DFT results

## O6 Sn1 Sr2 Ti1 (I4/m), biaxial ε∥ = -1.5%, (100) plane
PBEsol results
lattice constant c: 7.909 Å
density: 5.916 g/cm³
mean distance to the nearest neighbour: 2.074 Å
shortest distance from Ti to its first shell of neighbours: 1.927 Å
longest distance from Ti to its first shell of neighbours: 1.954 Å
strain normal to the (100) plane: 1.141 %

## Co1 Fe2 Ni1 (P4/mmm), under uniaxial strain of -0.75% in the [100] direction
PBEsol results
lattice constant c: 3.425 Å
density: 8.826 g/cm³
mean distance to the nearest neighbour: 2.461 Å
shortest distance from Fe to its first shell of neighbours: 2.461 Å
longest distance from Fe to its first shell of neighbours: 2.510 Å
mean transverse strain: 0.274 %

## Ag1 Au1 Br2 (R3m)
PBEsol results
remark: doubtful
lattice constant c: 20.54 Å

## B1 In1 N2 (P6̄m2)
r2SCAN+rVV10 results
remark: doubtful: two programs disagree under rev-vdW-DF2
lattice constant c: 6.202 Å

## Sc3GaO6 (R3), -1.5% biaxial strain in the (11-20) plane
r2SCAN results
lattice constant c: 13.86 Å
density: 4.517 g/cm³
mean distance to the nearest neighbour: 2.004 Å
shortest distance from Sc to its first shell of neighbours: 2.028 Å
longest distance from Sc to its first shell of neighbours: 2.209 Å
strain normal to the (11-20) plane: 1.289 %

## C1 N3 Zr4 (R3̄m), biaxial ε∥ = +1.5%, (101̄0) plane
PBEsol results
lattice constant c: 32.20 Å
density: 7.083 g/cm³
mean distance to the nearest neighbour: 2.285 Å
shortest distance from C to its first shell of neighbours: 2.291 Å
longest distance from C to its first shell of neighbours: 2.309 Å
strain normal to the (10-10) plane: -0.962 %

## HfGe4SiN8 (R3m), -0.8% biaxial strain in the (10-10) plane
r2SCAN results
lattice constant c: 14.21 Å
density: 7.118 g/cm³
mean distance to the nearest neighbour: 1.922 Å
shortest distance from N to its first shell of neighbours: 1.872 Å
longest distance from N to its first shell of neighbours: 2.042 Å
strain normal to the (10-10) plane: 0.590 %

## Ba1 O6 Sr1 Ti2 (P4/mmm), biaxial ε∥ = +0.75%, (100) plane
PBEsol results
lattice constant c: 7.928 Å
density: 5.617 g/cm³
mean distance to the nearest neighbour: 2.126 Å
shortest distance from O to its first shell of neighbours: 1.941 Å
longest distance from O to its first shell of neighbours: 2.022 Å
strain normal to the (100) plane: -0.486 %